First-principles data

When Hf_Al–Hf_Al in wurtzite AlN (charge 0, spin 1, about Cs symmetry, nucleus: Al with 4 N at 1.85 to 1.90 Å, 3.03 Å from the atom with the most spin) is calculated with PBEsol on HSE06 geometries (remark: the ground state is unsure), the ²⁷Al nuclear quadrupole coupling constant (NQCC) is -3.45 MHz and the local spin population from Voronoi analysis is 0.040 electrons.
When N_O–V_Al in theta-Al2O3 (charge -1, spin 1/2, on the Al site with 4 O at a mean 1.77 Å and the O site with 3 Al at a mean 1.79 Å, about C1 symmetry, nucleus: Al with 5 O at 1.79 to 2.06 Å, part of the defect, 4.82 Å from the atom with the most spin) is calculated with r2SCAN on HSE06 geometries (remark: this charge is never the stable one), the ²⁷Al nuclear quadrupole coupling constant (NQCC) is -12.9 MHz and the local spin population from Voronoi analysis is 0.000 electrons.